r2SCAN gives Mn substituting for Al at the Σ5 (210)[001] symmetric tilt grain boundary in NiAl with the CsCl structure (substituting for Al 3.5 Å from the boundary plane, one solute atom per 0.73 nm²) (remark: not checked against measurements) an impurity segregation energy with respect to a substitutional lattice site in bulk NiAl (negative if bound) of 0.06 eV.